{"formula": "tetragonal CrPd14Te", "sg": "P4/mmm, tetragonal", "case": "neutral V_Pd center (site 5 of 5), 32-atom cell, from the pure elements", "xc": "PBEsol", "defect formation energy [eV]": 1.26}
{"formula": "rhombohedral Cd6HgTe7", "sg": "R3m, rhombohedral", "case": "neutral Cd_Te center (site 2 of 7), 42-atom cell, from the pure elements", "xc": "PBEsol", "remark": "doubtful", "defect formation energy [eV]": 2.88}
{"formula": "monoclinic ordered AlP0.8As0.2", "sg": "Cm, monoclinic", "case": "neutral P_As center, 50-atom cell, from the pure elements", "xc": "WC", "remark": "doubtful: it includes the strain energy of another functional's geometry", "defect formation energy [eV]": -0.29}
{"formula": "monoclinic CuSnSbSe3", "sg": "P2_1/m, monoclinic", "case": "neutral Sb_Se center (next to 3 Cu), 24-atom cell, from the pure elements", "xc": "SCAN+rVV10", "remark": "doubtful: it includes the strain energy of another functional's geometry", "defect formation energy [eV]": 1.12}
{"formula": "tetragonal Ni6In2C", "sg": "P4/mmm, tetragonal", "case": "neutral N_i center, 36-atom cell, from the pure elements", "xc": "MACE-MPA-0 (machine-learned potential)", "remark": "doubtful: the cell's symmetry or starting geometry may have kept it from a lower structure", "defect formation energy [eV]": 2.02}
{"formula": "AlNbCN", "sg": "P3m1", "case": "neutral Al vacancy, 36-atom cell, from the pure elements", "xc": "r²SCAN+SOC", "defect formation energy [eV]": 2.13}
{"formula": "SrSnHf2O6", "sg": "R3", "case": "neutral O vacancy (next to 2 Hf and 1 Sn), 30-atom cell, from the pure elements", "xc": "r2SCAN", "defect formation energy [eV]": 5.65}
{"formula": "tetragonal Pd4Au3Al", "sg": "I4/mmm, tetragonal", "case": "neutral Au_Al center, 32-atom cell, from the pure elements", "xc": "r²SCAN+SOC", "remark": "doubtful: it includes the strain energy of another functional's geometry", "defect formation energy [eV]": 2.13}
{"formula": "tetragonal YNiCuSi2", "sg": "I-4m2, tetragonal", "case": "neutral Cu_i center, 25-atom cell, from the pure elements", "xc": "PET-OMat-S (machine-learned potential)", "defect formation energy [eV]": 2.90}
{"formula": "cubic Ga3 Ru1 Tb1", "sg": "Pm-3m", "case": "neutral terbium antisite on the ruthenium site, 30-atom supercell, referenced to the pure elements", "xc": "MACE-MPA-0 (machine-learned potential)", "defect formation energy [eV]": 2.54}
{"formula": "monoclinic IrPt3Ge4", "sg": "Pm, monoclinic", "case": "neutral V_Pt center (site 1 of 3), 32-atom cell, from the pure elements", "xc": "vdW-DF-cx", "remark": "doubtful: it includes the strain energy of another functional's geometry", "defect formation energy [eV]": 1.18}
{"formula": "tetragonal CaLa2Pt2", "sg": "P4/mbm, tetragonal", "case": "neutral Pt_i center, 30-atom cell, from the pure elements", "xc": "MACE-MPA-0 (machine-learned potential)", "defect formation energy [eV]": -0.37}
{"formula": "triclinic In2GaAl3Sb6", "sg": "P1, triclinic", "case": "neutral V_Sb center (site 1 of 3), 36-atom cell, from the pure elements", "xc": "LDA", "remark": "doubtful: it includes the strain energy of another functional's geometry", "defect formation energy [eV]": 3.06}
{"formula": "triclinic CaAsP2", "sg": "P-1, triclinic", "case": "neutral V_Ca center, 32-atom cell, from the pure elements", "xc": "HSE06", "remark": "doubtful: it includes the strain energy of another functional's geometry", "defect formation energy [eV]": 4.15}
{"formula": "LaPd3In2", "sg": "P63/mmc", "case": "neutral In vacancy, 36-atom cell, from the pure elements", "xc": "r2SCAN", "defect formation energy [eV]": 1.97}
{"formula": "AgIn", "sg": "P6/mmm", "case": "neutral In vacancy (site 1 of 2), 36-atom cell, In-rich", "xc": "PET-OMat-S (machine-learned potential)", "defect formation energy [eV]": 0.69}
{"formula": "hexagonal Ta4B3Sn", "sg": "P6_3/mmc, hexagonal", "case": "neutral V_Ta center (6-fold site), 48-atom cell, from the pure elements", "xc": "r²SCAN+SOC", "remark": "doubtful: it includes the strain energy of another functional's geometry", "defect formation energy [eV]": 7.54}
{"formula": "rhombohedral GeSb2S4", "sg": "R3m, rhombohedral", "case": "neutral H_i center, 28-atom cell, from the pure elements", "xc": "r2SCAN", "remark": "doubtful: it includes the strain energy of another functional's geometry", "defect formation energy [eV]": 0.61}
{"formula": "tetragonal Ta4AlSi", "sg": "P4/mcc, tetragonal", "case": "neutral B_i center, 24-atom cell, from the pure elements", "xc": "PBEsol", "defect formation energy [eV]": 0.74}
{"formula": "ordered NiTe0.5Se1.5", "case": "neutral V_Te center in a sheet, 36-atom cell, from the pure elements", "xc": "PBEsol", "defect formation energy [eV]": 0.31}
{"formula": "trigonal Pd2P", "sg": "P31m, trigonal", "case": "neutral V_P center (site 2 of 2), 27-atom cell, P-rich", "xc": "rMS-RPBEl", "remark": "doubtful: it includes the strain energy of another functional's geometry", "defect formation energy [eV]": -0.27}
{"formula": "tetragonal Zr2PdGe2", "sg": "P4/mbm, tetragonal", "case": "neutral B_i center, 30-atom cell, from the pure elements", "xc": "BEEF-vdW", "remark": "doubtful: it includes the strain energy of another functional's geometry", "defect formation energy [eV]": 0.08}
{"formula": "In2Al2N3P", "sg": "Pm", "case": "neutral N-on-P antisite, 32-atom cell, from the pure elements", "xc": "r2SCAN", "defect formation energy [eV]": -2.10}
{"formula": "tetragonal ScCu4P2", "sg": "P4_2/mnm, tetragonal", "case": "neutral P_Cu center, 28-atom cell, from the pure elements", "xc": "PBEsol", "defect formation energy [eV]": 1.76}